DFT results

GaFe2 (space group P-3m1) by TASK → electronic DOS in a window of about ±0.4 eV centered on the Fermi energy 0.306 states/eV per atom, spin polarization ratio near the Fermi energy -2.97 %, maximum site-projected spin moment 2.618 μ_B